## niobium monophosphide [I41md], (001) face, NbAs prototype, asymmetric slab 17.2 Å thick, relaxed (1×1) cell, interplanar gap at the cut 1.91 Å, Nb and P terminations, Nb site 0.87 Å beneath the outermost atom of the Nb-terminated surface
r²SCAN results
remark: r2SCAN probably overstates the clean faces' magnetism; the clean faces are a reconstruction, which may need heat to form
outward relaxation relative to the bulk-terminated position: -1.10 Å
lateral displacement relative to the bulk-terminated position: 1.67 Å
QTAIM atomic charge: 1.10 e
nearest Nb–P separation: 2.517 Å

## h-BN [P63/mmc], Si on B's site next to a vacancy of B, at the measured lattice, charge -1, spin 1/2, about C1 symmetry, nucleus: N with 2 B at 1.40 Å, with the most spin
HSE results
¹⁴N A-tensor eigenvalue of smallest magnitude: 71.6 MHz
principal component of A(¹⁴N) with the second-largest magnitude: 75.6 MHz
principal ¹⁴N hyperfine coupling constant of largest magnitude: 165 MHz
core-polarization contribution to the ¹⁴N isotropic hyperfine coupling constant: -30.3 MHz

## α-quartz silicon(IV) oxide [P3221], Ga dopant on a Si site adjacent to a Ga dopant on a Si site (Ga_Si–Ga_Si), charge -1, spin 1/2, about C1 symmetry, nucleus: Si with 4 O at 1.59 to 1.62 Å, 3.99 Å from the atom with the most spin
HSE results
N↑ − N↓ in the atom's Voronoi cell: 0.000 electrons

## wolfram [Pm-3n], Nb diffusing by the vacancy mechanism, substitutional on the W site, paired with V_W
RPBE on r²SCAN geometries results
remark: not checked against measurements
diffusion barrier along [100]: 3.05 eV
upper-bound activation energy for migration in three dimensions: 3.23 eV
E_saddle,max (solute hops) − E_min (solute–vacancy pair): 0.90 eV
binding energy of the solute–vacancy pair (positive values mean binding): 0.15 eV

## bare (111)-oriented copper surface, C atom (bonded to 3 H and Al) of intact adsorbed AlMe, adsorption density 1.14 nm⁻²
r²SCAN ΔSCF on r²SCAN+rVV10 geometries results
remark: its lab check passed, but had no case like this; the hole is probably overscreened in this small cell
E_B(C 1s) (E_F = 0, calibrated to one experimental line): 283.69 eV

## a-In-Zn-O (cation ratio In:Zn = 5:1), O atom (bonded to 4 In; 3.21 Å from the defect) at an O vacancy holding two H (charge +2; as one H on metal and a hydroxyl; the missing O was bonded to 3 In; nearest metals In at 1.9 Å, In at 2.2 Å, In at 2.7 Å, In at 3.1 Å and In at 3.3 Å)
LAK on r²SCAN geometries results
remark: such values missed their lab check; a learned potential made the glass; the sign means little, as η is near 1
nuclear quadrupole coupling constant C_Q of ¹⁷O: 2.46 MHz

## CH3NCH2 adsorbed on Al-terminated D023-ZrAl3(110)
detailed balance with unit sticking on r²SCAN+rVV10//rev-vdW-DF2 results
remark: the same calculation in rev-vdW-DF2 missed its lab check on binding energies
base-10 logarithm of the desorption rate constant in s⁻¹ at 200 °C: 0.8
base-10 logarithm of the desorption rate constant in s⁻¹ at 300 °C: 3.8
base-10 logarithm of the desorption rate constant in s⁻¹ at 400 °C: 5.9

## a-Ga-Zn-O (cation ratio Ga:Zn = 5:1), Ga atom (bonded to 4 O; 3.67 Å from the defect) at an O vacancy (charge 0; the missing O was bonded to 3 Ga; nearest metals Ga at 1.5 Å, Ga at 1.6 Å, Ga at 2.1 Å, Ga at 3.6 Å and Ga at 3.7 Å)
r²SCAN results
remark: not checked against measurements; a learned potential made the glass; with the core hole its sign may differ
initial-state gallium 1s core-electron binding energy minus its mean value in the film without defects: -0.02 eV
ΔE_B(Ga 1s, initial state) with respect to the same site in the defect-free cell: -0.03 eV

## AlOs [Pm-3m], Ar trapped at a vacancy of Os, 8 Al and 6 Os around Ar, counting the energy to form the vacancy, Ar dissolved from its own gas, removed Os placed in a pure Os reservoir
RPBE on rescaled r²SCAN geometries results
remark: not checked against measurements
energy of solution ΔE_sol (ZPE not included): 7.42 eV
ΔE_sol (with r2SCAN ZPE correction): 7.45 eV

## a-SiC:H with 42 at.% H (modeled as Si40C44H60), reaction Si-H + HBr → Si-Br + H2 of one molecule with one Si-H bond, attack at Si bearing 2 H and 2 C, leaving H attached to 1 Si, one 1.49 Å bond chosen as representative
PBE0-D3(BJ) on r²SCAN+rVV10 geometries results
remark: barely checked against measurements; the glass is a bond-switching model; probably about 0.2 eV too low, to judge by coupled cluster on molecules
energy of the transition state with respect to the separated reactants (free molecule and glass): 1.36 eV
E_a (from the molecule's lowest state next to the bond): 1.10 eV

## ZrCp(NMe2)3 adsorbed on Ge(100)-(2×1), with one OH and one H on each dimer, and every OH on the same side of the row, non-dissociative adsorption, θ = 0.78 nm⁻²
r²SCAN+rVV10 results
remark: at best metastable, as a reacted form is lower in r2SCAN+rVV10
shortest interfacial Zr-O bond, adsorbate Zr to substrate O: 2.17 Å
shortest interfacial N-Ge bond, adsorbate N to substrate Ge: 2.00 Å
largest Δd(Zr-N) on adsorption: 0.335 Å
largest Δd(C-N) on adsorption: 0.025 Å
largest Δd(C-H) on adsorption: -0.011 Å

## bare monoclinic WO3(001), reaction H2 → H* + H* (dissociative adsorption), 1.08 nm² cell
RPBE//r²SCAN+rVV10 results
remark: not checked against measurements; charge probably enters the slab's conduction band, so it's sensitive to the k-mesh and method
reaction energy at the most stable site found, from separated reactants to product: 0.16 eV

## 4H-carborundum, O dopant on a C site adjacent to a Ge dopant on a Si site (O_C–Ge_Si), 4H polytype, charge +1, spin 1/2, on the hexagonal site of C and the quasi-cubic site of Si, about Cs symmetry, nucleus: C with 3 Si at 1.86 to 1.87 Å and 1 Ge at 1.93 Å, 1.93 Å from the atom with the most spin
PBEsol on HSE06 geometries results
isotropic HFCC for ¹³C: 6.66 MHz
anisotropic ¹³C HFC A_aniso (A∥ = A_iso + 2A_aniso): 5.09 MHz
N↑ − N↓ in the atom's Voronoi cell: 0.056 electrons

## a single Pt adatom at a close-packed step of Pt(100)
transition-state theory on PBEsol with r²SCAN+rVV10's prefactor results
remark: the same calculation in r2SCAN+rVV10 missed its lab check on barriers
terrace site-to-site jump frequency per path at 25 °C: 1.1e-07 s⁻¹
terrace site-to-site jump frequency per path at 100 °C: 0.00084 s⁻¹
terrace site-to-site jump frequency per path at 250 °C: 22 s⁻¹
terrace site-to-site jump frequency per path at 400 °C: 6100 s⁻¹

## a-InGaZnO (In:Ga:Zn = 2:3:1), O atom (neighbours Ga at 1.85 Å (which has 5 O), Ga at 2.02 Å (5 O), In at 2.09 Å (6 O)), quenched, defect-free, sample ID 2, 1 eV broadening applied, energy calibrant: measured ZnO peak
r²SCAN with half a core hole results
remark: not checked against measurements; a learned potential made the glass
O K-edge σ_abs at peak 1 of 4: 0.99 Mb
cross section at the 2nd of 4 maxima in the O K-edge NEXAFS: 0.76 Mb
O K-edge XANES peak cross-section (peak 3 of 4): 1.15 Mb
σ_peak (O K-edge, peak 4 of 4): 0.61 Mb

## amorphous InGaZnO4 of low density (4.75 g/cm³), O atom (neighbours Ga at 1.85 Å (which has 4 O), Zn at 1.94 Å (4 O), Zn at 2.00 Å (4 O)), defect-free, quenched sample 5, rearranged to a lower form, 1 eV broadening, energy scale calibrated to ZnO's measured peak
r²SCAN with half a core hole results
remark: such values missed their lab check; a learned potential made the glass
5th peak energy in O K-XANES (of 5 peaks): 545.4 eV

## SrTiO3(001) (tetragonal phase, TiO2 termination, no adsorbates), etch step CCl4(g) → CCl3 (on 2 Ti) + Cl (on 1 Ti), where the CCl3 is held only through its Cl, with no bond from its C to the surface (CCl4 breaking its C-Cl bond), 1.21 nm² surface cell
r²SCAN+rVV10 results
zero-point energy correction to the pre-reaction adsorption energy: 0.02 eV
reaction ZPE change, ΔZPE_rxn (product minus separated reactants): -0.03 eV

## bare (111)-oriented gold surface, ordered monolayer of the phosphonic acid C18H39O3P (R-PO(OH)2 → RPO3* + H2, R = octadecyl), 3.92 molecules/nm², 2 per cell
optB88-vdW on rev-vdW-DF2 geometries results
remark: this kind of calculation missed its lab check; such changes were mostly too negative; noisy by about 0.05 eV; without the herringbone reconstruction
work function difference (coated minus uncoated): 0.08 eV

## monoclinic zirconium(IV) oxide [P21/c], Ni dopant on a Zr site (Ni_Zr), charge +2, spin 1, about C1 symmetry, nucleus: O with 1 Ni at 1.92 Å and 2 Zr at 2.38 to 2.55 Å, with the most spin
PBEsol on HSE06 geometries results
remark: a lower, rearranged state exists
¹⁷O A_iso: -14.9 MHz
anisotropic ¹⁷O hyperfine coupling constant b (A∥ = a + 2b): -36.9 MHz
electric quadrupole interaction constant eQV_zz/h of O-17: -4.41 MHz
N↑ − N↓ in the atom's Voronoi cell: 0.728 electrons

## amorphous indium gallium zinc oxide (In:Ga:Zn = 2:2:1 in atomic ratio) with interstitial hydrogen, sample #7 (168 atoms), Fermi level at the CBM, relative to ½H2
HSE06 (relaxed in HSE06) results
remark: a learned potential made the glass; the activation energy is too high, to judge by measurements
formation energy of the most stable site plus percolation barrier for migration, charge +1: 0.16 eV

## V_O near the a-HfO2/a-In2O3 interface, interface 1, depth 2.0 Å into a-HfO2, CN(Hf) = 3, CN(In) = 1
HSE results
remark: one site in one model; one charge is only metastable; a lower state of another sort isn't counted; not converged with the cell's size; a lower structure may be missing; this method missed its lab check
E_t − E_v (+2/0), a-In2O3: 3.18 eV
E_c − E(+2/0), amorphous In2O3: -1.14 eV
E_t − E_v (+2/0), a-HfO2: 3.46 eV
E_c − E(+2/0), amorphous HfO2: 2.09 eV

## nickel monosilicide [Pnma], free-standing 0.84 nm thick (001) film, 12-atomic-layer slab, both surfaces Si-terminated, unrelaxed spacing of 0.59 Å to the subsurface Ni layer, T = 300 K, transport along [010]
r²SCAN results
remark: not checked against measurements; magnetic here, unlike the bulk, perhaps spuriously; another spin state competes
conductance per unit width in the ballistic limit (Fermi energy shifted by +0.1 eV): 6.31 G₀/nm

## Ga2O3 (amorphous), Ga atom (bonded to 5 O; 3.64 Å from the defect) at an O vacancy with one H 2.3 Å away (charge -1; as H on metal; the missing O was bonded to 3 Ga; the metals nearest to the vacant site are Ga at 1.0 Å, Ga at 1.7 Å, Ga at 3.0 Å, Ga at 3.5 Å and Ga at 3.6 Å)
LAK on r²SCAN geometries results
remark: such values missed their lab check; a learned potential made the glass; metals trap two of the electrons; includes a lasting rearrangement of the glass
nuclear quadrupole coupling constant C_Q of ⁷¹Ga: -8.9 MHz

## first transition state in the aqueous cleavage of the Sn-N bond of Sn(OH)3-NHSn(OH)3 (a cluster model of the oxidised surface of a nitride of Sn) by H2O2 (keeping its O-O bond), 3 further explicit waters, etchant at 1 mol/L, a path on which the metal first binds the new group; at this point: Sn-O forms and H transfer
ωB97M-V/SMD//B3LYP-D4 results
WBI of the Sn–N bond to the leaving group: 0.57
IAO charge on the central Sn atom: 1.94 e
charge of the departing N atom in the intrinsic atomic orbital basis: -0.94 e
Wiberg bond order of the Sn–O bond being formed: 0.08